DFT results

Compound	Symmetry	Method	Result
Fe₅Ni₄	I4/mmm	DFT-r2SCAN	field gradient Vzz (Ni) -1.33 ×10²¹ V/m²; field gradient's asymmetry (Ni) 0.47; quadrupole coupling size (Ni) 5.22 MHz; highest NQR line (Ni) 2.70 MHz
Fe₂O₉Te₃	Pnma	r2SCAN+U	field gradient Vzz (Fe) -2.48 ×10²¹ V/m²; field gradient's asymmetry (Fe) 0.14
Bi₂Pt₄Sb₂Ti₃	I4̄2m	DFT-r2SCAN	field gradient Vzz (Bi) 13.5 ×10²¹ V/m²; field gradient's asymmetry (Bi) 0.04; quadrupole coupling size (Bi) 138 MHz; highest NQR line (Bi) 23.0 MHz; field gradient Vzz (Sb) -8.70 ×10²¹ V/m²; field gradient's asymmetry (Sb) 0.06
AgCu₃Pd₃	P6₃/m	DFT-r2SCAN	field gradient Vzz (Pd) 0.68 ×10²¹ V/m²; field gradient's asymmetry (Pd) 0.37; quadrupole coupling size (Pd) 10.8 MHz; highest NQR line (Pd) 3.17 MHz; field gradient Vzz (Cu) 1.40 ×10²¹ V/m²; field gradient's asymmetry (Cu) 0.90
Cu₂Te₄W	P4̄2m	r2SCAN+rVV10	field gradient Vzz (Cu) 1.70 ×10²¹ V/m²; field gradient's asymmetry (Cu) 0.93; quadrupole coupling size (Cu) 9.04 MHz; highest NQR line (Cu) 5.13 MHz; field gradient Vzz (W) -0.30 ×10²¹ V/m²; field gradient's asymmetry (W) 0.00
TaMn2Ga5	I4/mmm	DFT-r2SCAN	field gradient Vzz (Ta) -6.30 ×10²¹ V/m²; field gradient's asymmetry (Ta) 0.00; quadrupole coupling size (Ta) 483 MHz; highest NQR line (Ta) 104 MHz; field gradient Vzz (Mn) 5.36 ×10²¹ V/m²; field gradient's asymmetry (Mn) 0.00
KAgFeCl5	C2/c	r2SCAN+U+rVV10	field gradient Vzz (Fe) -1.25 ×10²¹ V/m²; field gradient's asymmetry (Fe) 0.41
BiBrTe	P6₃mc	r2SCAN+rVV10	field gradient Vzz (Bi) 2.90 ×10²¹ V/m²; field gradient's asymmetry (Bi) 0.00; quadrupole coupling size (Bi) 29.6 MHz; highest NQR line (Bi) 4.93 MHz; field gradient Vzz (Te) -5.18 ×10²¹ V/m²; field gradient's asymmetry (Te) 0.00